formula	symmetry	method	VRH shear modulus G [GPa]	Young's modulus E in the Hill approximation [GPa]	C11 [GPa]	C12 [GPa]	C13 [GPa]
ZrSn2S6	P-31m	vdW-DF2	14.01	36.10	89.32	30.83	10.70